First-principles data

Formula & Symmetry & Case & experiment & Method & Remark & Result \\
\hline
NiFeHfSi$_2$ & I-4m2 & -2.4% uniaxial strain along [001], other dimensions held & - & MS-B86bl & - & average DOS within approximately ±0.2 eV of the Fermi level 0.475 states/eV per atom; E$_{strain}$ 9.058 meV per atom; σ$_{uniaxial}$ (tensile > 0) -8.977 GPa \\
ordered W$_{0.75}$Mo$_{0.25}$ & Cmmm & on the lattice of W3Cr & - & DFT-HSE06 & - & average DOS within approximately ±0.2 eV of the Fermi level 0.348 states/eV per atom; average band velocity magnitude at E$_F$ 8.637 10⁵ m/s \\
AlAgS$_2$ & P3m1 & - & AlAgS2 (chalcopyrite, I-42d): refractive index 2.3 & r2SCAN+D3(BJ) & - & lowest zone-center optical phonon frequency (negative if imaginary) 39.17 cm⁻¹; average ε$_∞$ 6.849; directionally averaged long-wavelength refractive index 2.617; Δn (n$_e$ − n$_o$) 0.195 \\
Sn$_2$Ni$_2$BaO$_7$ & I4/mmm & - & - & DFT-HSE06 & not the ground state; without LO-TO splitting & ω$_{max}$(Γ) 742 cm⁻¹ \\
CoFeSi$_2$ & C2/m & - & - & PBEsol+DMFT & - & theoretical band-gap energy 0.00 eV \\
CuPN2 & I-42d & +2.4% uniaxial strain along [001] & - & DFT-r2SCAN & - & lowest zone-center optical phonon frequency (negative if imaginary) 116.9 cm⁻¹; κ$_{ph}$ ∥ c at room temperature 17.56 W m-1 K-1 \\
MnTa$_4$ & I4/m & - & - & RPA@r2SCAN & - & enthalpy of formation -0.06 eV per atom \\
FeB & Cmcm & - & - & DFT-HSE06 & doubtful: the run may have ended in a false, metastable or unconverged electronic or spin state; without LO-TO splitting & ω$_{max}$(Γ) 832 cm⁻¹ \\